Simulation summary

* indium gallium aluminum selenide In2GaAlSe6 (C2/c), (110) face, 8.7 Å film: DFT (LDA) calculated smallest direct gap 1.304 eV